DFT results

Ti3NbMn2 (P4/mmm) by r2SCAN → density of electronic states at ε_F 0.89 per eV per atom
PrNi3In6 (Pmmn, #59) by r2SCAN → density of electronic states at ε_F 0.42 per eV per atom
Sn3AsSCl (P21/m) by r²SCAN+rVV10 → density of electronic states at ε_F 0.006 per eV per atom
Ag3Ga2Al6 (R-3m, #166) by r2SCAN → density of electronic states at ε_F 0.35 per eV per atom
Ti2ZnN (P63/mmc, #194) by r2SCAN → density of electronic states at ε_F 0.47 per eV per atom
Y2Pt4AlSi3 (P-4m2, #115) by r2SCAN → density of electronic states at ε_F 0.49 per eV per atom
LaPt4Al6 (P-6m2) by r2SCAN → density of electronic states at ε_F 0.38 per eV per atom
TaMo (P4/nmm, #129) by r2SCAN → density of electronic states at ε_F 0.65 per eV per atom
LaRhIrSi2 (I-4m2, #119) by r2SCAN → density of electronic states at ε_F 0.37 per eV per atom
TiCo4Si2 (P42/mnm, #136) by r2SCAN → density of electronic states at ε_F 0.72 per eV per atom
ScMgAgAu (F-43m, #216) by r2SCAN → density of electronic states at ε_F 0.53 per eV per atom
Ce2Pd2Cd (P4/mbm, #127) by r2SCAN → density of electronic states at ε_F 0.86 per eV per atom
CaRhP (I41md, #109) by r2SCAN → density of electronic states at ε_F 0.50 per eV per atom
CaSc3Se4 (Cmmm) by r2SCAN → density of electronic states at ε_F 0.59 per eV per atom
Hf3Mn2In (P4/mmm, #123) by r2SCAN → density of electronic states at ε_F 0.32 per eV per atom
Hf2Ag (I4/mmm, #139) by r2SCAN → density of electronic states at ε_F 0.37 per eV per atom
Ba2Pd8P (Amm2, #38) by r2SCAN → density of electronic states at ε_F 0.44 per eV per atom
VFe9Al2 (P4/mmm, #123) by r2SCAN → density of electronic states at ε_F 0.42 per eV per atom
BaSn2Te4 (I422, #97) by r²SCAN+rVV10 → density of electronic states at ε_F 0.29 per eV per atom
Sc3Pt3Al8 (C2/m, #12) by r2SCAN → density of electronic states at ε_F 0.34 per eV per atom
HfPd5P (P4/mmm, #123) by r2SCAN → density of electronic states at ε_F 0.41 per eV per atom
Hf6NiSn2 (P-62m) by r2SCAN → density of electronic states at ε_F 0.63 per eV per atom
Ni2AgGa (P4/mmm, #123) by r2SCAN → density of electronic states at ε_F 0.25 per eV per atom
La6Pt3Ag (P21/m, #11) by r2SCAN → density of electronic states at ε_F 1.00 per eV per atom